With GW (G0W0 from PBE), we obtain for wurtzite ZnO (P63mc) (-0.75% biaxial strain in the (0001) plane) a calculated minimum direct energy gap of 2.034 eV. In the lab, unstrained ZnO (hexagonal, P63mc) shows a band gap of 3.3 eV. With PBE0@PBE, we obtain for ordered Zr₀.₅Hf₀.₅O₂ (I4₁/a) a calculated minimum direct energy gap of 6.987 eV. With PBE0, we obtain for orthorhombic FeSe₂ a calculated minimum direct energy gap of 2.806 eV. With HSE06@PBE, we obtain for AlBN₂ (Cm) ((001) biaxial strain, ε = -0.5%) a calculated minimum direct energy gap of 4.792 eV.